Computed values

Ag2As2S3Te2Se (Cm) was studied in GGA-PBEsol (remark: doubtful: the cell and its end members may not have kept one structure), where its mixing energy relative to Ag2As2S3Te3 and Ag2As2S3Se3 in the Cm structure equals 6.144 meV/atom.